Simulation summary

With a learned potential (on structures that it relaxed and DFT didn't), we obtain for InS (space group R3m) (ion: In, by: interstitial, charge: 1, directions: 1) a migration barrier for interstitial In⁺ along the easiest path, by a learned potential of 0.41 eV.